{"formula": "FeCo", "sg": "P-6m2", "case": "strained +4.5% in shear between [0001] and [11-20]", "xc": "PBEsol", "remark": "not the ground state", "average DOS within approximately ±0.2 eV of the Fermi level [states/eV per atom]": 1.548, "spin polarisation in the vicinity of the Fermi level [%]": -63.12, "maximum site-projected spin moment [μ_B]": 2.437, "expt.": "unstrained FeCo (Pm-3m): ordered moment 2.9 μB (for Fe, ordered alloy, neutron diffraction and magnetometer)"}